DFT results

When C7H7Cl2CuN7 [P-1] (at 3 GPa) is calculated with CHGNet 0.3.0+D3(BJ) (machine-learned potential), the lowest q = 0 optical phonon frequency ν_opt (minus sign if imaginary) is 32.34 cm-1.

We ran PET-OMat-S (machine-learned potential) on TiNb4N5 [C2/m] and found that its lowest q = 0 optical phonon frequency ν_opt (minus sign if imaginary) is 53.98 cm-1.

We ran PET-MAD-S 1.6 (machine-learned potential) on F₃Ga₂ [C2/m, No. 12] and found that its lowest q = 0 optical phonon frequency ν_opt (minus sign if imaginary) is -30.67 cm-1.

We ran GGA-PBEsol on SiGe [P-6m2] (+0.75% biaxial strain in the (10-10) plane) and found that its lowest q = 0 optical phonon frequency ν_opt (minus sign if imaginary) is 60.76 cm-1.

We ran HSE06+D3 on C6H3I3 [P212121] (at 3 GPa) and found that its lowest q = 0 optical phonon frequency ν_opt (minus sign if imaginary) is 28.40 cm-1.

We ran GGA-PBEsol on Co₃CuPt₄ [P4/mmm, No. 123] and found that its lowest q = 0 optical phonon frequency ν_opt (minus sign if imaginary) is 55.73 cm-1.

When Al₄BiP₃ [I4̄2m, No. 121] is calculated with PET-OMAD-S (machine-learned potential), the lowest q = 0 optical phonon frequency ν_opt (minus sign if imaginary) is 78.79 cm-1.

When Cd₂Hg₅S₄Se₃ [R3m, No. 160] is calculated with PET-OMat-S (machine-learned potential), the lowest q = 0 optical phonon frequency ν_opt (minus sign if imaginary) is 15.13 cm-1.